First-principles data

oxygen vacancy with 2 incorporated hydrogen atoms near the interface of amorphous HfO$_{2}$ on amorphous In$_{2}$O$_{3}$, within non-crystalline HfO$_{2}$, 5.4 Å from interface no. 1 / HSE (remark: one site in one model; a nearby site is lower; a lower state of another sort isn't counted; a lower structure may be missing; not checked against measurements) / binding energy of 2 H relative to free atoms (positive = bound), in charge state +2 before and after: 5.17 eV